Computed values

Calculations on H on As's site in zinc-blende GaAs [F-43m] (neutral, H relaxed off the site, like an interstitial beside a vacancy) with HSE06 (partly with r2SCAN force constants) + T-matrix (remark: not checked against measurements; from a small supercell, whose images affect the defect strongly; rough, as an atom is too loosely held to be harmonic) yield a lowest phonon scattering resonance frequency (sharp or broad) from phase-shift analysis of 1.5 THz.

With r2SCAN+rVV10 + harmonic transition-state theory on rescaled r2SCAN geometries and vibrations, we obtain for P(i) migration in NbSi2 [P6222] (migration through the Si site with P kicking out its occupant, in the [001] direction of maximum diffusivity) (remark: not checked against measurements; one saddle of the network is mostly a move of host atoms, with an assumed prefactor; most of the impurity would be trapped at vacancies, so a measured diffusivity would be lower) a log10 of the diffusion coefficient in m²/s at 100 °C of -17.1, a log10 of the diffusion coefficient in m²/s at 400 °C of -12.5, a log10 of the diffusion coefficient in m²/s at 800 °C of -10.3, an Arrhenius activation energy Ea of diffusion at 400 °C of 0.78 eV and a log10 of the diffusion pre-exponential factor D0 (m²/s) at 400 °C of -6.6.

With r2SCAN+rVV10, we obtain for the reaction Sb(CH3)3(g) → Sb(CH3)2* + CH3* (dissociative adsorption; Sb(CH3)2 goes to the As atom and CH3 to the Al atom) at two bonded surface atoms (bare Al and bare As) on clean AlAs(110) surface (A_cell = 1.36 nm²) a zero-point correction to the barrier height measured from the adsorbed reactants of -0.08 eV, a ZPE(TS) − ZPE(separated reactants) of -0.03 eV, a zero-point vibrational energy (ZPVE) correction to the adsorption energy prior to reaction of 0.05 eV and a ZPE contribution to the product energy relative to the separated reactants of 0.01 eV.

With r2SCAN+rVV10, we obtain for a free-standing (101)-oriented anatase TiO2 film (I41/amd, 6 cation layers thick) (2×1, bare, 1 Ge for Ti per cell (39 Å²), dopants in the cation layer just beneath the outermost one) (remark: not checked against measurements; the k-mesh can miss a band edge) an E_vac − E_VBM at the surface closest to the dopants of 7.66 eV, an ionization energy I of the face farther from the dopants of 7.70 eV, an electron affinity Eea of the film face nearer the dopant atoms of 5.01 eV, a depth of the conduction band minimum below the vacuum level of the far face of 5.04 eV and a calculated band gap Eg (counting any surface states) of 2.7 eV.

With r²SCAN, we obtain for a Zn atom (bonded to 4 O; 2.34 Å from the defect) at interstitial H (charge +1; as a hydroxyl; nearest metals Zn at 2.3 Å, Zn at 2.4 Å, In at 2.5 Å, Zn at 2.5 Å and Zn at 2.6 Å) in amorphous oxide of In and Zn in the atomic ratio 1:2 (remark: such values missed their lab check; a learned potential made the glass) a ⁶⁷Zn NQCC (C_Q) of -12.9 MHz and an asymmetry ηQ of the quadrupole coupling tensor of 0.72.

With r2SCAN on r2SCAN+rVV10 geometries, we obtain for a surface Si atom (bonded to 3 N, and to Cl of the adsorbate; 0.4 Å above the adsorbate-free surface's top heavy atom; Si-N 1.70 to 1.73 Å, Si-adsorbate Cl 2.04 Å) beside reacted SiCl4 (split into Cl2Si (on N) and 2 × Cl (on Si)) on bare β-Si3N4(10-10) (coverage 0.76 per nm²) (remark: other products may be lower) a Bader charge on Si in the ground state of 3.06 e and a Bader charge of Si with the core hole (hole charge included) of 2.94 e.

With GGA-PBEsol, we obtain for P21/c HfO2 with 3.12% of the cations replaced by Ba and 3.12% by Mo (zero pressure, one Hf30BaMoO64 SQS) (remark: not checked against measurements) a total energy difference with respect to the polar Pca2_1 polymorph of -46.5 meV per formula unit.

With HSE06, we obtain for a nearest-neighbor Ti(Hf)–V(Hf) pair in hafnon (HfSiO4) (charge -1, spin 1/2, about C1 symmetry, nucleus: Si with 4 O at 1.58 to 1.66 Å, 3.21 Å from the atom with the most spin) (remark: this charge is never the stable one; the isotropic part lacks core polarization) a weakest principal silicon-29 hyperfine coupling of 0.41 MHz, an intermediate-magnitude principal value of the ²⁹Si hyperfine tensor of 1.43 MHz and a ²⁹Si principal hyperfine coupling constant of largest magnitude of 1.59 MHz.

Calculations on an O atom (neighbours Zn at 1.82 Å (which has 3 O), Zn at 1.98 Å (4 O), Zn at 2.03 Å (4 O), Zn at 2.03 Å (4 O); 3.03 Å from the defect) at an O vacancy (charge +2; the missing O was bonded to 5 Zn; nearest metals Zn at 2.3 Å, Zn at 2.3 Å, Zn at 2.4 Å, Zn at 2.6 Å and Zn at 2.7 Å) in amorphous oxide of Ga and Zn in the atomic ratio 1:5 (1 eV broadening applied, energy calibrant: measured ZnO peak) with LAK with a full core hole on r2SCAN geometries (remark: such values missed their lab check; a learned potential made the glass; includes a lasting rearrangement of the glass) yield an O K-edge absorption onset at a cross section of 0.25 Mb of 532.00 eV, a centre of gravity of the oxygen K-edge X-ray absorption spectrum over 528–548 eV of 538.80 eV, a location of the 1st of 4 maxima in the O K-edge absorption cross-section of 533.3 eV, an O K-edge XAS peak position (peak 2 of 4) of 537.2 eV, a position of the 3rd of 4 oxygen K-edge X-ray absorption peaks of 540.1 eV and an O K-edge NEXAFS peak position (4th of 4) of 543.9 eV.

With rev-vdW-DF2, we obtain for the reaction WBr* → W* + Br* on Si-terminated tetragonal WSi2(112) precovered with 14.5 Si per nm² (1.24 nm² cell) (remark: this method missed its lab check on clean surfaces' barriers; an adsorbed state may be short-lived; the barrier may be too high, as the path starts above the reactants' lowest state; the search may have missed a lower arrangement of the layer) a reverse activation energy relative to the separately adsorbed products of 0.82 eV.

Calculations on a nearest-neighbor Zr(Ga)–V(Ga) pair in β-Ga2O3 [C2/m] (Ga sites: CN = 4 to O, d_avg = 1.84 Å, and CN = 4 to O, d_avg = 1.84 Å, M = 1 μB (q = -1), 0 μB (q = -2), metastable at q = -1) with DD-r2SCAN (remark: it has rearranged away from the named sites; one charge is never the lowest (negative U); such barriers missed their lab check, and real ones can be far lower) yield a ΔEb for electron capture, q = -1 (classical, from potential energy curves along the configuration coordinate) of 0.55 eV and a Marcus barrier height for electron trapping at the defect with charge -1 of 0.60 eV.

With HSE06, we obtain for In replacing As near the interface of HfO2 on In-terminated InAs(001) (8.2 Å into the InAs from interface 1, the upper cation-terminated (001) face of InAs against HfO2, at a site bonded to 4 In, Fermi level at the VBM of InAs, against tetragonal In and grey As) (remark: one site in one model; includes a wider rearrangement of the stack; a hybrid's energy for a metal is a doubtful reference; not checked against measurements) a formation energy for a defect charge of +3 of 2.61 eV.

Calculations on an erbium-for-germanium substitution in Ge4SeS3 [#2] (ordered alloy phase, 2i site with 3 S in the first coordination shell, ⟨d⟩ = 2.44 Å, atoms exchanged with pure-element reservoirs) with HSE06 (remark: the guest's 4f shell is frozen; not checked against measurements) yield a defect formation energy E^f for a mid-gap Fermi level of -3.73 eV, a thermodynamically stable charge state at EF = E_VBM + Eg/2 of 1 e and a ΔEf(q = +1) with the Fermi energy at the VBM of -4.55 eV.

Calculations on an Y(C) center in Si2CN4 [Aea2] with r²SCAN yield a minimum Y–N interatomic distance in charge state 0 of 2.05 Å, a distance of the Y atom from the lattice site, charge 0 of 1.75 Å, a minimum Y–N interatomic distance in charge state -1 of 2.01 Å and a distance of the Y atom from the lattice site, charge -1 of 1.83 Å.

With harmonic transition-state theory on RPBE//rev-vdW-DF2, we obtain for the reaction SiH3N(CH3)2* → SiH2N(CH3)2* + H* on Si-terminated Mo3Si(110) precovered with 7.4 Br per nm² (1.35 nm² cell) (remark: getting through the layer probably has a higher barrier; may be too fast, as any rise to the separated fragments isn't counted) a log₁₀ of the reaction probability per gas-surface collision at 300 °C, without blocking by the layer of -28.7.

With RPBE on rescaled r2SCAN geometries, we obtain for an extra O atom in amorphous Ti38B25N37 (in one cell, at the most stable site, with nearby atoms Ti 1.91, Ti 1.94, Ti 2.05, Ti 2.07 Å away, without zero-point energy) (remark: not checked against measurements; a cell of the glass isn't fully settled; a learned potential made the glass) an energy of solution per solute atom at the most favorable site with respect to gas-phase triplet O2 of -3.95 eV.